Calculated properties

Calculations on C8H10Mn3N8O10 (space group P21/c) with r2SCAN+rVV10 yield a square root of the per-axis mean-square displacement (MSD) of Mn at 298 K of 0.117 Å, a square root of the per-axis mean-square displacement (MSD) of C at 298 K of 0.106 Å, a square root of the per-axis mean-square displacement (MSD) of O at 298 K of 0.135 Å, a square root of the per-axis mean-square displacement (MSD) of N at 298 K of 0.125 Å and a square root of the per-axis mean-square displacement (MSD) of H at 298 K of 0.213 Å. Calculations on orthorhombic Zn2BaAs2 with DFT-r2SCAN yield a square root of the per-axis mean-square displacement (MSD) of Ba at 298 K of 0.105 Å, a square root of the per-axis mean-square displacement (MSD) of Zn at 298 K of 0.104 Å and a square root of the per-axis mean-square displacement (MSD) of As at 298 K of 0.090 Å. Calculations on V2Mg2SrO8 (space group I41cd) with DFT-r2SCAN yield a square root of the per-axis mean-square displacement (MSD) of Sr at 298 K of 0.106 Å, a square root of the per-axis mean-square displacement (MSD) of Mg at 298 K of 0.078 Å, a square root of the per-axis mean-square displacement (MSD) of V at 298 K of 0.068 Å and a square root of the per-axis mean-square displacement (MSD) of O at 298 K of 0.091 Å. With DFT-r2SCAN, we obtain for Ti2GeSi3 (space group Pmmn) a square root of the per-axis mean-square displacement (MSD) of Ti at 298 K of 0.059 Å, a square root of the per-axis mean-square displacement (MSD) of Ge at 298 K of 0.068 Å and a square root of the per-axis mean-square displacement (MSD) of Si at 298 K of 0.070 Å. With r2SCAN+rVV10, we obtain for Ba2SiTe2S2 (space group P21/m) a square root of the per-axis mean-square displacement (MSD) of Ba at 298 K of 0.118 Å, a square root of the per-axis mean-square displacement (MSD) of Si at 298 K of 0.105 Å, a square root of the per-axis mean-square displacement (MSD) of Te at 298 K of 0.124 Å and a square root of the per-axis mean-square displacement (MSD) of S at 298 K of 0.115 Å. Calculations on LiPr2(CN2)2F3 (space group C2/c) with DFT-r2SCAN yield a square root of the per-axis mean-square displacement (MSD) of Li at 298 K of 0.164 Å, a square root of the per-axis mean-square displacement (MSD) of Pr at 298 K of 0.072 Å, a square root of the per-axis mean-square displacement (MSD) of C at 298 K of 0.085 Å, a square root of the per-axis mean-square displacement (MSD) of N at 298 K of 0.100 Å and a square root of the per-axis mean-square displacement (MSD) of F at 298 K of 0.098 Å. With DFT-r2SCAN, we obtain for PtMgBi2O6 (space group P21/c) a square root of the per-axis mean-square displacement (MSD) of Bi at 298 K of 0.075 Å, a square root of the per-axis mean-square displacement (MSD) of Mg at 298 K of 0.077 Å, a square root of the per-axis mean-square displacement (MSD) of Pt at 298 K of 0.055 Å and a square root of the per-axis mean-square displacement (MSD) of O at 298 K of 0.082 Å. With DFT-r2SCAN, we obtain for AgBiZrS4 (space group Imma) a square root of the per-axis mean-square displacement (MSD) of Ag at 298 K of 0.141 Å, a square root of the per-axis mean-square displacement (MSD) of Bi at 298 K of 0.112 Å, a square root of the per-axis mean-square displacement (MSD) of Zr at 298 K of 0.102 Å and a square root of the per-axis mean-square displacement (MSD) of S at 298 K of 0.103 Å. With DFT-r2SCAN, we obtain for CrNbSi (space group P-62m) a square root of the per-axis mean-square displacement (MSD) of Nb at 298 K of 0.058 Å, a square root of the per-axis mean-square displacement (MSD) of Cr at 298 K of 0.065 Å and a square root of the per-axis mean-square displacement (MSD) of Si at 298 K of 0.065 Å. With DFT-r2SCAN, we obtain for HoPS (space group Pnma) a square root of the per-axis mean-square displacement (MSD) of Ho at 298 K of 0.072 Å, a square root of the per-axis mean-square displacement (MSD) of P at 298 K of 0.081 Å and a square root of the per-axis mean-square displacement (MSD) of S at 298 K of 0.073 Å. Calculations on AlCu7 (space group Fm-3m) with DFT-r2SCAN yield a square root of the per-axis mean-square displacement (MSD) of Cu at 298 K of 0.083 Å and a square root of the per-axis mean-square displacement (MSD) of Al at 298 K of 0.079 Å. Calculations on MgAs4 (space group P41212) with DFT-r2SCAN yield a square root of the per-axis mean-square displacement (MSD) of Mg at 298 K of 0.123 Å and a square root of the per-axis mean-square displacement (MSD) of As at 298 K of 0.096 Å.